the gas-phase reaction AlCl3(OH2) → AlCl3 + H2O by ωB97M(2)//PBE0-D3(BJ) (remark: this method missed its lab check) → bond dissociation energy at 298 K (as an enthalpy) 109.1 kJ mol⁻¹
GaN(0001), with OH on three in four of the top Ga atoms and H2O on the rest, after adsorbing 1.0 HCl per nm², reaction HCl(g) → HCl(surface, split or whole), 1.05 nm² cell by HSE06//r²SCAN+rVV10 (remark: not checked against measurements; the polar slab has an unscreened field; the starting surface has a lower form) → mean ΔE_rxn from zero up to this coverage -1.20 eV
beta′-AgZn in Pm-3m, averaged over orientations, single crystal with fully diffuse surfaces by r²SCAN + a Boltzmann size-effect model (remark: not checked against measurements; its bulk resistivity comes from a calculation that missed its lab check) → film resistivity ρ at t = 5 nm, T = 295 K 12.9 μΩ cm, film resistivity ρ at t = 10 nm, T = 295 K 9.27 μΩ cm, film resistivity ρ at t = 20 nm, T = 295 K 7.29 μΩ cm, film resistivity ρ at t = 50 nm, T = 295 K 6.08 μΩ cm
cubic In2O3, oxygen-site nitrogen (N_O), charge +3, spin 1, about C1 symmetry, nucleus: In with 5 O at 2.09 to 2.17 Å, 2.58 Å from the atom with the most spin by PBEsol on HSE06 geometries → ¹¹⁵In nuclear quadrupole coupling constant 193 MHz, ∫(ρ↑ − ρ↓) dV over the atom's Voronoi cell 0.017 electrons
pyridine adsorbed on bare wurtzite ZnO(10-10), coverage 0.75 per nm², intact by r²SCAN+rVV10 → closest bonding distance of adsorbate N to surface Zn 2.04 angstrom
Cu2Mo3Se4 in P-1, r2SCAN structure, axes a < b < c by LAK → ratio λ/⟨σ⟩ of mean free path to direction-averaged conductivity (constant λ) 82.3 ×10⁻¹⁶ Ω m²
WC in P-6m2, randomly placed B atoms on C sites, 2.9 per 100 lattice sites, or 6% of the C sites by PBEsol → RMS atomic displacement from lattice sites 0.01 angstrom, largest principal strain against the perfect crystal at equal volume (in any cell, uncertain by up to 2 points) 0.1 %
Si(111) surface with each outermost Si atom capped by one H atom, F atom (in ClF, which has no bond to the surface; bonded to Cl) of reacted ClF3 (split into ClF (with no bond to the surface) and 2 × F (on Si)), coverage 0.87 per nm² by r²SCAN+rVV10 (remark: other products may be lower) → F-Cl bond distance 1.65 angstrom, height above the topmost non-hydrogen atom of the adsorbate-free surface 3.2 angstrom
RuAl in Pm-3m, ruthenium-site iridium (Ir_Ru) by r²SCAN (remark: not checked against measurements) → relative formation energy of Ir (most stable site = 0) under extreme Ru-rich conditions, at which a native defect forms at no energy cost 0.00 eV, relative formation energy of Ir (most stable site = 0) under extreme Al-rich conditions, at which a native defect forms at no energy cost 0.00 eV, formation energy relative to the most stable Ir site, at the midpoint of the chemical potential range 0.00 eV
SiO2 (amorphous, free surface OH: 1.4 nm⁻²), etch step (*O)3SiF + HF(g) + HF(g) → (*O)2SiF2 + *OH + HF(g) (HF breaking the Si-O back bond, with a second HF as the proton's relay), at the Si that starts bonded to F at 1.58, O at 1.62, O at 1.64 and O at 1.66 Å, whose 1.66 Å bond breaks, 1.45 nm² cell by HSE06-D3(BJ)//r²SCAN+rVV10 (remark: one patch of a glass that a learned potential made; one site of one small amorphous model; the surface is metastable, as it has a lower form) → vacuum-aligned lowest unoccupied level of the product slab, free of gaseous products -2.11 eV
monoclinic HfO2 in P21/c, interstitial Mo, net spin 0 μB at charge 0 and 1 μB at charge -1, in a metastable form at charge 0 by r²SCAN (remark: a lower electronic state was found; such values missed their lab check) → E_rel (q = 0, from the q = -1 geometry) 1.01 eV, mean number of phonons emitted (Huang–Rhys factor) on relaxing in charge state 0 from the charge -1 geometry 34, ħω_eff, charge state q = 0, along the 0/-1 configuration coordinate 24 meV, ħω_eff, charge state q = -1, along the 0/-1 configuration coordinate 20 meV
aqueous [Cu(C3H6NO3)(H2O)2], distorted seesaw, singlet, ligand bound by 1 alcohol OH and 1 amine N, protonated at coordinated alcohol O; ligand, in any protonation state: L-serinate by ωB97M-V/SMD//B3LYP-D4 with no outer waters (remark: a structure keeps a stray imaginary mode) → highest occupied MO energy -8.338 eV, lowest virtual orbital energy εL (possibly a diffuse state) 0.623 eV, implicit solvation energy -170.1 kJ mol⁻¹, total dipole μ_tot 16.38 D
BN(CH3)2_ads on tungsten (110) by rev-vdW-DF2 → shortest interfacial B–W bond, adsorbate B to surface W 2.12 angstrom, shortest interfacial N–W bond, adsorbate N to surface W 2.40 angstrom, r(B–N) within the adsorbate 1.46 angstrom, r(N–C) within the adsorbate 1.48 angstrom
acetylacetone (enol) adsorbed on bare AlN(10-10), coverage 1.08 per nm², reacted: split into C5H7O2 (on Al and N) and H (on N), 1 O-H bond opened by r²SCAN+rVV10 (remark: not checked against measurements; other products may be lower) → reactive adsorption energy relative to the gas-phase molecule (negative = exothermic) -5.01 eV
B-Ta2O5, interstitial palladium atom (Pd_i) by r²SCAN → closest palladium–oxygen distance, charge state +4 1.95 angstrom, closest palladium–oxygen distance, charge state +3 1.99 angstrom, closest palladium–oxygen distance, charge state +1 2.03 angstrom, closest palladium–oxygen distance, charge state 0 1.99 angstrom
sinoite (Si2N2O), vacancy on the oxygen sublattice (V_O), net spin 1 μB at charge +1 and 0 μB at charge 0 by DD-r²SCAN (remark: one charge is never the lowest (negative U)) → mass-weighted displacement ΔQ between charge states +1 and 0 3.05 amu^½ Å, max. atomic displacement, +1/0 0.35 angstrom
SnO2 (P42/mnm) with a substitutional titanium concentration of 1.7×10²¹ cm⁻³ (6.25% of the tin positions), periodic array of neutral dopants, at the undoped r2SCAN lattice, no spin-orbit coupling by r²SCAN (remark: not checked against measurements) → host-band free-carrier count per dopant 0.00
monoclinic ZrO2 of space group P21/c doped with Gd (3.12% of cation sites) and Ga (3.12% of cation sites), compensated by vacancies on 1.56% of O sites, stress-free, one quasi-random Zr30GdGaO63 cell by PBEsol → average clamped static dielectric constant 20.6, lowest principal static dielectric constant at constant strain 17.7, second-largest principal static permittivity at constant strain 21.4, maximum principal static dielectric constant, strain-clamped 22.8
oxygen vacancy in amorphous indium–gallium–zinc oxide (In:Ga:Zn atomic ratio 5:1:3), Fermi level at the conduction band minimum, against ½O2 by HSE06 (remark: a learned potential made the glass; not checked against measurements) → σ over samples of min E_f + Em (long-range), charge +2 0.28 eV
[Cu(NH3)2(OH)(H2O)2]⁺ in aqueous solution, square pyramidal, doublet by ωB97M-V/SMD//B3LYP-D4 with no outer waters → lowest Wiberg bond order from Cu to ammonia 0.22, highest Wiberg bond order from Cu to ammonia 0.25, Wiberg bond order of the Cu–hydroxide bond 0.32, smallest Wiberg bond order among the Cu–OH2 bonds 0.05, largest Cu–O(water) Wiberg bond index 0.13
Si-site Ti at the symmetric tilt grain boundary with (112) boundary plane and [1-10] tilt axis in C11b WSi2, substituting for Si on the boundary plane, one solute atom per 0.82 nm² by r²SCAN (remark: not checked against measurements; the solute relaxes over 1 Å off that site) → E_seg vs. substitutional solute in bulk WSi2 (E_seg < 0: segregation favored) -1.44 eV
reaction Ta(N(CH3)2)3(NH2)* → Ta(N(CH3)2)2(NH2)* + N(CH3)2* on N-terminated ε-TaN(10-11) by harmonic transition-state theory on r²SCAN+rVV10//rev-vdW-DF2 (remark: the same calculation in rev-vdW-DF2 missed its lab check on barriers) → log10 of the forward rate constant in s⁻¹ at 200 °C 7.0, log10 of the forward rate constant in s⁻¹ at 300 °C 8.2, log10 of the forward rate constant in s⁻¹ at 400 °C 9.1, log10 of the reverse rate coefficient in s⁻¹ per surface site at 300 °C, for unit coverages of the reacting species 1.3
amorphous Si3N4 with 4.3 NH2 and 4.3 NH per nm², reaction [C2H3O2]* + Ru(dmpd)2 → dmpd* + [C2H3O2]Ru(dmpd) (Ru(dmpd)2 = bis(2,4-dimethylpentadienyl)ruthenium) at a full inhibitor layer of acetic acid (bound by AcOH + NH2* → C2H3O2* + NH3; 4.3 per nm²), 1.16 nm² cell, gas at 10 Pa by transition-state theory on rev-vdW-DF2//r²SCAN+rVV10 (remark: not checked against measurements; from a constrained structure, not a true saddle; its edge-sharing tetrahedra may be unusually reactive; one patch of a glass that a learned potential made; the final products' energy is unknown; the slab has a lower form; with estimated vibrations) → base-10 logarithm of the per-site net rate in s⁻¹ at 150 °C, assuming no competing reactions -61.3, base-10 logarithm of the per-site net rate in s⁻¹ at 250 °C, assuming no competing reactions -50.0, base-10 logarithm of the per-site net rate in s⁻¹ at 350 °C, assuming no competing reactions -42.3
dissociative ionization of gaseous SO2Cl into SO2 + Cl⁺ + 2 e⁻ by electron impact by PBE0-D3(BJ)//ωB97X-D3(BJ) (remark: not checked against measurements) → thermochemical threshold at 0 K 13.73 eV
CoSi2 thermal ALD with alternating Co(CH2CHCH2)(CO)3 and SiH3CH3 pulses, Co(CH2CHCH2)(CO)3 first, on Si-terminated CoSi2(111), doses: 10 Pa for 2 s then 100 Pa for 10 s, with 5 s purges by a mean-field microkinetic model on r²SCAN+rVV10//rev-vdW-DF2 (worse than guessing on published processes) (remark: this model missed its lab check; growth from the precursor alone may be false; the model has no sink for the precursor's carbon, so any that stays limits growth; no growth of CoSi2, with solid C favoured; that may be false, as this functional puts deposition too far uphill) → net GPC (Co, 100 °C) 0.00 atoms/nm², net GPC (Si, 100 °C) 0.00 atoms/nm²
non-crystalline sp² BN, one Ar atom, at one cell's lowest site, centred 3.15 Å from the nearest atom of the undisturbed glass, closest contact Ar to B 3.16 Å, at rest by r²SCAN+rVV10 (remark: the glass is a bond-switching model) → harmonic vibrational frequency of the guest's highest mode with the glass atoms frozen 110 cm⁻¹, 2nd largest harmonic wavenumber of the guest species with the host immobilized 80 cm⁻¹, 3rd largest harmonic wavenumber of the guest species with the host immobilized 40 cm⁻¹
unmodified ruthenium (0001), ordered monolayer of the sulfonic acid C4H10O3S (R-SO3H → RSO3* + ½ H2, R = butyl), 3.97 molecules per nm², 1 per cell by rev-vdW-DF2 (remark: this kind of calculation missed its lab check) → coating thickness t (highest atom of the surface before coating to highest atom of the monolayer, H ignored) 6.8 angstrom
7 at.% F-doped silica glass (SiOF) modeled as Si36F8O68, one NH3 molecule, at one cell's bottleneck, in a ring of 8 Si and 8 O atoms, centred 2.28 Å from the nearest atom of the undisturbed glass, closest contact H to O 2.07 Å by transition-state theory on r²SCAN+rVV10 (remark: not checked against measurements; the glass is a bond-switching model; uncertain by an order of magnitude or more; a real film may be far more permeable) → log₁₀[P/(mol m⁻¹ s⁻¹ Pa⁻¹)] (that cell, dilute gas, 200 °C) -17.1, log₁₀[P/(mol m⁻¹ s⁻¹ Pa⁻¹)] (that cell, dilute gas, 400 °C) -16.4, log₁₀[P/(mol m⁻¹ s⁻¹ Pa⁻¹)] (that cell, dilute gas, 900 °C) -15.6
Mo3Si thermal ALD with alternating MoO2Br2 and Si3H8 pulses, MoO2Br2 first, on Si-terminated Mo3Si(110), doses: 10 Pa for 2 s then 100 Pa for 10 s, with 5 s purges by a mean-field microkinetic model on RPBE//rev-vdW-DF2 (worse than guessing on published processes) (remark: this model missed its lab check; some by-products' volatility is assumed; saturation is unsure, as dense layers rebuild the surface; no growth of Mo3Si, with solid SiO2 favoured; that may be false, as this functional puts deposition too far uphill) → net GPC (Mo, 400 °C) 0.022 atoms/nm², net GPC (Si, 400 °C) 0.044 atoms/nm²
SrRu2Ge2 in I4/mmm, r2SCAN structure by HSE06 + Boltzmann transport with a constant relaxation time (remark: the same calculation in r2SCAN missed its lab check on Hall coefficients for a constant mean free path; the mean Hall coefficient's sign depends on the scattering that is assumed) → ordinary Hall effect (OHE) coefficient in a weak a-axis magnetic field at 295 K (negative for electrons) -10.2 ×10⁻¹⁰ m³/C, normal Hall coefficient at 295 K in a weak magnetic field parallel to c (negative for n-type conduction) 17.5 ×10⁻¹⁰ m³/C, ordinary Hall coefficient R0 in the weak-field limit at 295 K, averaged over directions (negative for electron-like carriers) -0.972 ×10⁻¹⁰ m³/C
alpha-Al2O3, hydrogen–vacancy defect pair (H_i–V_Al), charge -1, spin 1/2, about C1 symmetry, nucleus: O with 3 Al at 1.87 to 1.94 Å, with the most spin by HSE06 → atomic p spin population ρp (PAW sphere) 0.633 electrons
amorphous In-Zn-O with In:Zn = 1:2, O atom (bonded to 3 In and 1 Zn; 2.84 Å from the defect) at interstitial H (charge -1; as H on metal; nearest metals In at 1.9 Å, In at 1.9 Å, In at 3.1 Å, Zn at 3.1 Å and Zn at 3.2 Å) by r²SCAN (remark: not checked against measurements; a learned potential made the glass; usually not the lowest form at this charge; without the cell's charged background, about 0.2 eV higher per unit of positive charge; with the core hole its sign may differ) → O 1s XPS binding energy shift (initial-state approximation) referenced to the mean of all O sites in the defect-free film -0.16 eV, ΔEB(O 1s, initial state) with respect to the same site in the defect-free cell -0.01 eV